DFT results

Crystal  Case  Functional  Remark  Result
gas-phase dissociative ionization e⁻ + Y(NH2)(OiPr)2 → Y(NH2)(OiPr) + OiPr⁺ (rearranged) + 2 e⁻  -  B2GP-PLYP-D3(BJ)//ωB97X-D3(BJ)  not checked against measurements  thermochemical threshold energy at 0 K 10.52 eV
GaN  vacancy-Mn pair (VN–MnGa), charge 0, spin 5/2, about Cs symmetry, nucleus: Ga with 4 N at 1.92 to 1.97 Å, 3.25 Å from the atom with the most spin, mean of 2 alike  HSE06  the isotropic part lacks core polarization  principal ⁶⁹Ga hyperfine value (smallest in size) 6.94 MHz; principal ⁶⁹Ga hyperfine value (middle in size) 7.49 MHz; principal ⁶⁹Ga hyperfine value (largest in size) 9.22 MHz
CH₃N(CH₃)CHCH(ads) → CH₃N(CH₂)CHCH(ads) + H(ads) on CoSi₂(110) with mixed Co/Si termination  -  rev-vdW-DF2  -  C-H distance in the transition state (breaking bond) 1.57 Å; magnitude of the transition state's imaginary frequency (rigid slab) 974 cm-1; net Bader charge on the adsorbate in the transition state -0.73 e; zero-point correction to the forward barrier -0.15 eV
4H-SiC  Sc-Cl pair (ScSi–ClC), 4H polytype, charge -1, spin 1/2, on the hexagonal site of C and the quasi-cubic site of Si, about C1 symmetry, nucleus: Sc with 3 C at 2.06 to 2.14 Å and 1 Cl at 2.33 Å, part of the defect, 3.7 Å from the atom with the most spin  PBEsol on HSE06 geometries  transition-metal guests' couplings missed their lab check  isotropic ⁴⁵Sc hyperfine coupling a 1.30 MHz; axial ⁴⁵Sc hyperfine coupling b (A∥ = a + 2b) 1.01 MHz